Simulation summary

r2SCAN+rVV10 predicts that (Ca, Nb) co-doped monoclinic ZrO$_2$ (P21/c) with 3.12% Ca and 6.25% Nb on the cation sites (0 GPa, Zr$_{29}$Nb$_2$CaO$_{64}$ quasirandom supercell, single configuration) has a mean bond length of niobium atoms of 2.048 angstrom.